## Sn4SiGe5 (Imm2, no. 44), uniaxial [010] strain of +3%
r2SCAN results
density of states within about 0.2 eV of the Fermi level: 0.071 states/eV per atom
energy relative to the unstrained cell: 6.707 meV/atom
uniaxial stress, positive in tension: 2.570 GPa

## AgAl (R-3m, no. 166)
PBEsol+SOC results
density of states within about 0.2 eV of the Fermi level: 0.345 states/eV per atom
mean Fermi velocity: 9.145 10⁵ m/s